| Compound | Symmetry | System | Theory | net magnetic moment μ [μB per atom] |
|---|---|---|---|---|
| triclinic CuFeBr₂I₂ | P1, triclinic | ε_biax = +2% in the (010) plane, all other strains zero | SCAN0 | 0.00 |